Simulation summary

| Compound | System | Theory | Remark | Binding energy (positive if bound) relative to 2 separate atoms of interstitial F 5.2 Å into the amorphous Al2O3 (Fermi level at the CBM of β-Ga2O3) [eV] |
|---|---|---|---|---|
| an O vacancy with added 2 F near the interface of amorphous Al2O3 on β-Ga2O3(-201) | 1.1 Å into the amorphous Al2O3 from interface 1 | r2SCAN meta-GGA | one site in one model; not checked against measurements | 4.23 |